ωB97X-D3(BJ) gives the pre-reactive complex for the protonolysis reaction ScBr3 + H2O2 → Sc(OOH)Br2 + HBr in the gas phase (S = 0) an entropy difference ΔS vs. free reactants (298 K, 1 bar) of -146.1 J/(mol K) and a sum of Hirshfeld atomic charges Σq over the fragment from reactant 1 of -0.21 e. optB88-vdW//rev-vdW-DF2 predicts that the surface step Ti(CH3)Cl3* + SiI3* → Ti(CH3)Cl2* + SiClI3* at the Si-terminated (021) surface of C49-phase TiSi2 (axes a < c < b) (remark: this method puts whole depositions too far uphill; an adsorbed state has a lower form, perhaps behind a barrier; the surface itself rearranges; an adsorbate has partly split) has a reaction energy at infinite separation of the adsorbed species of 0.20 eV.